Simulation summary

Crystal	Symmetry	Case	Method	Remark	Result
B + Ba system (two neutral atoms in free space)	-	lowest state found, head-on (180° c.m. scattering), c.m. energies	scalar-relativistic PBE0	not checked against measurements	distance of closest approach at 1 eV 1.812 Å; distance of closest approach at 3 eV 1.667 Å; distance of closest approach at 10 eV 1.426 Å; distance of closest approach at 30 eV 1.174 Å; distance of closest approach at 100 eV 0.886 Å; distance of closest approach at 300 eV 0.635 Å
AsTa	I4$_{1}$md	unsupported (112) film with a thickness of 0.45 nm, made, asymmetric slab of 4 atomic layers, Ta-terminated top surface	PBEsol on rescaled r2SCAN geometries	this method missed its lab check on elements' work functions; counted from a Fermi level inside its gap	average work function of the top and bottom surfaces 4.55 eV
amorphous phase of In-Ga-Zn-O with 3:1:2 cation stoichiometry	-	O atom (bonded to 3 In and 1 Zn at 1.99 to 2.39 Å), defect-free quenched configuration #6	HSE06 on r2SCAN geometries	such values missed their lab check; a learned potential made the glass	¹⁷O quadrupole coupling constant (C_Q) -1.87 MHz
adsorbed Nb(CH$_{3}$)$_{2}$Cl on Si-terminated NbSi$_{2}$(10$\bar{1}$2)	-	-	rev-vdW-DF2	this method missed its lab check; the surface itself rearranges	energy of formation from Nb(s), CH$_{4}$(g), HCl(g) and H$_{2}$(g) -0.82 eV
the reaction Mo(NH2)F6* → Mo(HF)(NH)F5* on Mo/N-terminated β-Mo2N(001)	-	-	r2SCAN+rVV10//rev-vdW-DF2	the same calculation in rev-vdW-DF2 missed its lab check; may include the slab's own magnetism; only an estimate, as no saddle converged	energy barrier for the surface reaction from the adsorbed initial state 1.28 eV
bare, unpassivated amorphous InGaZnO$_{4}$	-	Cl atom (bonded to Zr, and to Ga of the surface) of intact adsorbed ZrCl4, adsorbate coverage of 0.86 per nm²	PBEsol ΔSCF on r2SCAN+rVV10 geometries	its lab check passed, but had no case like this; one small patch, and a learned potential made the glass	E$_{B}$(Cl 2p3/2) (adsorbate-free surface E$_{vac}$ = 0, calibrated to one experimental line) 204.60 eV
gas-phase dissociative ionization e⁻ + Sn(tBu)(NMe2) → Sn(tBu) + NMe2⁺ + 2 e⁻	-	-	B2GP-PLYP-D3(BJ)//ωB97X-D3(BJ)	not checked against measurements; a ground state's spin is unsure; the ion is taken intact, though it has a lower isomer	0 K thermochemical limit for the reaction 11.53 eV
gas-phase dissociative ionization e⁻ + SiMe2F(NHSiMe3) → SiMe2F + NHSiMe3⁺ (rearranged) + 2 e⁻	-	-	r2SCAN-D4//ωB97X-D3(BJ)	not checked against measurements	0 K thermochemical limit for the reaction 10.61 eV
2L α-In$_{2}$Se$_{3}$ (tetrahedral sides outward, AbBcA/BaCcB → AbBcA/CbAaC sliding)	-	biaxial strain of +2%, stacking sequence read from the bottom up, capital letters denote anions	optB86b-vdW	not checked against measurements; sensitive to the choice of valence shells	FK-model line energy of a shear stacking boundary 0.702 eV/nm; tensile domain wall energy (Frenkel-Kontorova model) 1.258 eV/nm; tensile soliton width (Frenkel-Kontorova model) 5.25 nm
Si(001)–HfSiO$_{4}$ interface	-	Si atom (bonded to 2 O at 1.62 to 1.68 Å and 2 Si at 2.37 to 2.40 Å; 0.4 Å into the Si from the interface) in a stack	r2SCAN ΔSCF on HSE06 geometries	atoms' shifts narrowly missed their lab check; one small model of the interface; the frozen core made Si's shifts 12% too large in test molecules	core-level shift (CLS) of Si 2p from its mean binding energy at interior sites of the silicon layer 1.68 eV
H$_{3}$O⁺-assisted HF attack on SiH(NH$_{2}$)$_{2}$–NHSiH$_{3}$ (molecular model of hydrogen-rich SiN_x or polysilazane) in water with cleavage of the Si–N bond	-	3 further explicit waters, etchant at 1 mol/L, its parts already together, a second alternative to the lowest path found, associative path	PBE0-D3(BJ)/SMD//B3LYP-D4	this method missed its lab check; ωB97M-V's Si-N barriers are far below those from measured etch rates	Gibbs free energy of activation ΔG‡ at 25 °C for the greatest climb from the reactants or any previously reached minimum 34.7 kJ/mol
short-circuited TaC(111)/Hf$_{0.5}$Zr$_{0.5}$O$_{2}$(001)/TaC(111) capacitor with a polar Pca2_1 film and Ta-terminated electrodes	-	8 cation layers, ordered alloy, rock-salt TaC strained to match the film, abrupt interfaces, single domain, polarization referenced to cubic fluorite	PBEsol on r2SCAN+rVV10 geometries	the same calculation in r2SCAN+rVV10 missed its lab check; includes any change in the interface's bonding	change in electron Schottky barrier height on polarization reversal (P away from minus toward the electrode) -0.53 eV